Simulation summary

crystal  case  method  remark  (+2/0) charge transition level above the VBM of amorphous Si₃N₄ [eV]
O vacancy near the interface of SiO2 on Si3N4 (model 2)  interface 1, depth 5.4 Å into a-SiO₂, 2 silicon neighbors  HISS  one site in one model; its rebonding leaves an atom further out short of a bond; the same calculation in HSE06 missed its lab check  0.80